ωB97M-V//ωB97X-D3(BJ) gives the gas-phase reaction PFBr⁻ → PBr + F⁻ (remark: not checked against measurements) a 0 K dissociation energy of 2.90 eV.

B3LYP-D4/C-PCM with 12 explicit outer waters gives aqueous [In(C2H3N)(H2O)5]³⁺ (octahedral, singlet, ligand bound by 1 N; ligand, in any protonation state: acetonitrile) an average distance from indium to the nitrogen donor atoms of the ligand of 2.242 Å, an average In–Ow bond distance of 2.195 Å, a number of H-bonds donated to outer-shell waters of 10 and a number of HOH···solute hydrogen bonds from the outer waters of 2.